Simulation summary

r2SCAN ΔSCF on r2SCAN+rVV10 geometries predicts that a Cl atom (in ClMoO2; bonded to Mo) of the adsorbed product of the step MoO2Cl2 → MoO2Cl* + Cl* on clean h-La2O3(0001) surface (coverage 0.83 per nm²) (remark: not checked against measurements; the product may have lower forms) has an initial-state contribution to the chlorine 2p3/2 chemical shift from chlorine bonded to molybdenum in MoO2Cl2 vapour of -2.70 eV.
r2SCAN ΔSCF on r2SCAN+rVV10 geometries gives a Cl atom (in Cl2In; bonded to In) of reacted InCl3 (split into Cl2In (on Co and Si) and Cl (on Co and Si)) on CoSi2(111) without adsorbates, its outer trilayer consisting of one Co plane between two Si planes (coverage 0.91 per nm²) (remark: not checked against measurements; other products may be lower) an initial-state part of BE(Cl 2p3/2) + Φ(adsorbate-free surface) − BE(2p3/2 of In-bonded Cl in InCl3 gas) of -0.28 eV.
r2SCAN ΔSCF on r2SCAN+rVV10 geometries gives a Cl atom (bonded to 3 F, and to N of the surface) of intact adsorbed ClF3 on amorphous Si3N4 with 4.3 NH2 and 4.3 NH per nm² (coverage 0.86 per nm²) (remark: not checked against measurements; one small patch, and a learned potential made the glass; the surface is metastable, as it has a lower form; at best metastable, as a reacted form is lower) a Cl 2p3/2 initial-state shift vs. Cl bound to 3 F in ClF3(g) of -2.70 eV.
r2SCAN ΔSCF on r2SCAN+rVV10 geometries predicts that a Cl atom (bonded to Mo) of intact adsorbed MoOCl4 on clean NiSi(010) surface (indexed in Pnma with b as the shortest axis) (coverage 0.89 per nm²) (remark: not checked against measurements; the thin slab distorts; the surface is metastable, as it has a lower form; at best metastable, as a reacted form is lower) has an initial-state part of BE(Cl 2p3/2) + Φ(adsorbate-free surface) − BE(2p3/2 of Mo-bonded Cl in MoOCl4 gas) of -1.64 eV.